DFT results

Within r²SCAN, URhGa in P-62m is found to have a volumetric mass density of 12.11 g cm⁻³, an energy relative to competing phases of -68 meV per atom, a crystal binding energy relative to isolated atoms of 5.27 eV per atom and a density of states at the Fermi level of 0.78 per eV per atom. Within PBE0, Zr8NbSi7O32 in I-4 is found to have a volume of 10.0 Å³ per atom. Sb10Se3 in R-3m was studied in r²SCAN+rVV10, where its total magnetic moment per atom equals 0.00 μB per atom. hexagonal NiSe in P63/mmc was studied in r²SCAN+rVV10, where its bulk modulus B equals 100 GPa. A single vanadium impurity atom in HfTi5C5 in C2/m was studied in r²SCAN, where its V solution energy E_sol equals 0.21 eV, its enthalpy of solution of V at saturation equals 0.26 eV and its misfit volume of V equals -2.9 Å^3. Ca7TiSn4Se16 in C2/m was studied in r²SCAN, where its volume equals 27.7 Å³ per atom. Within r²SCAN, andalusite-type Al2GeO5 is found to have a total magnetic moment per atom of 0.00 μB per atom. Within r²SCAN, against HSE06's band edges, a C_i center in wurtzstannite Cu2HgGeS4 is found to have a donor level below the CBM of 1.04 eV and a trap depth of the deepest defect level, relative to the nearest band edge of 0.15 eV. Si3As4 in I-42m was studied in r²SCAN, where its total magnetic moment per atom equals 0.00 μB per atom. Within r²SCAN+rVV10, farringtonite Mg3(PO4)2 is found to have a calculated bandgap energy of 5.88 eV. Within HSE, Sr2AlO3F in P4/nmm is found to have a calculated direct band gap of 5.92 eV. Sr3MoO6 in R-3 was studied in r²SCAN+U, where its surface V_O formation energy equals 3.32 eV.